{"compound": "TaPdZn2", "space_group": "No. 123", "system": "neutral Pd antisite on the Ta site (Pd_Ta), 32 atoms per supercell", "method": "HISS", "density of states within about 0.4 eV of the Fermi level [states/eV per atom]": 0.348}
{"compound": "V2Mn3CoSi2", "space_group": "No. 160", "method": "DFT-r2SCAN", "remark": "doubtful: the average over energy may be far from the value at the Fermi level itself, and can even change the other way", "density of states within about 0.4 eV of the Fermi level [states/eV per atom]": 0.346}
{"compound": "Ti5Re2Mo", "space_group": "No. 25", "method": "DFT-PBEsol", "density of states within about 0.4 eV of the Fermi level [states/eV per atom]": 1.247, "shear modulus (Hill average) [GPa]": 72.71, "Young's modulus (Hill average) [GPa]": 191.7, "highest zone-centre vibration of the computed cell [cm⁻¹]": 298.8, "energy of mixing from Ti5Mo3 and Ti5Re3 in the Pmm2 structure [meV/atom]": -14.74, "Poisson's ratio (Hill average)": 0.318}
{"compound": "TaWC", "space_group": "No. 164", "method": "DFT-r2SCAN", "density of states within about 0.4 eV of the Fermi level [states/eV per atom]": 0.336}
{"compound": "Nb4Co6GaGe", "space_group": "P-6m2", "method": "SG4", "density of states within about 0.4 eV of the Fermi level [states/eV per atom]": 1.244}
{"compound": "W3ReSe8", "space_group": "No. 25", "system": "substitutional Nb on the W site (Nb_W) (site 3 of 3), substitution level 1/6", "method": "DFT (LDA)", "density of states within about 0.4 eV of the Fermi level [states/eV per atom]": 0.300}
{"compound": "Ba2AgAu4Sb3", "space_group": "No. 21", "method": "r2SCAN+SOC", "density of states within about 0.4 eV of the Fermi level [states/eV per atom]": 0.294}
{"compound": "4Hb-tantalum disulphide", "method": "rMGGAC", "density of states within about 0.4 eV of the Fermi level [states/eV per atom]": 0.513}